amorphous phase of InGaZnO<sub>4</sub> (270 K/ps quench), In atom (with a share of the trapped electrons; neighbours O at 2.16, 2.22, 2.23 and 2.34 Å; nearest metal Zn at 2.61 Å; 1.88 Å from the defect) at an O vacancy with one H 3.6 Å away (charge -1; as H on metal; the missing O was bonded to 2 In and 1 Ga; the metals nearest to the vacant site are Zn at 1.5 Å, In at 1.9 Å, Zn at 2.1 Å, Zn at 2.6 Å and Ga at 3.0 Å)
functional: LAK ΔSCF on r2SCAN geometries
remark: not checked against measurements; a learned potential made the glass; metals trap two of the electrons, and in HSE06 such forms are almost never as stable as charge +1; includes a lasting rearrangement of the glass; without the cell's charged background, about 0.2 eV higher per unit of positive charge
core-level In 3d binding-energy shift (relative to its element's mean in the defect-free film): -0.10 eV